Calculations on ordered Ta0.5Nb0.5W [Fm-3m, #225] with SevenNet-0 (machine-learned potential) yield a cell volume per atom of 17 Å³ per atom.
With MACE-MPA-0 (machine-learned potential), we obtain for NaPVO4 [I-4, #82] (lattice fixed to that of NaBVO4) a lowest q = 0 optical phonon frequency ν_opt (minus sign if imaginary) of -85.13 1/cm.
With DFT (r2SCAN), we obtain for Ir2CoScB2 [Cccm, #66] (under biaxial strain of +1% in the (010) plane) a DOS within ~0.4 eV of E_F of 0.409 states/eV per atom, an energy relative to the unstrained structure of 3.346 meV/atom and an average in-plane stress (tensile positive) of 4.429 GPa.
Calculations on CuPdHf [P4/nmm, #129] with PET-OMat-S (machine-learned potential) yield an elastic modulus C44 of 51.72 GPa and a Poisson's ratio (Voigt–Reuss–Hill average) of 0.334.